Simulation summary

HSE06 predicts that Fr2VOF5 in No. 107 has a calculated max. energy gap near EF of 4.838 eV and a calculated electronic gap between occupied and empty levels of 4.838 eV. rev-vdW-DF2 gives TiIrPdCu(110) in No. 216 (6.4 Å film) a mean density of states in a window of roughly ±0.2 eV centred on EF of 0.545 states/eV per atom. optB88-vdW predicts that Y12Pb2As7Sb7 in No. 2 (close pair) (remark: doubtful: it includes the strain energy of another functional's geometry) has a pairwise interaction energy ΔE_int (positive = repulsive) of -0.062 eV. PET-MAD-S 1.6+D3(BJ) (machine-learned potential) gives In3Al2As3Sb2 in No. 44 (remark: without LO-TO splitting) a highest-frequency Γ mode without LO–TO splitting of 347 cm^-1.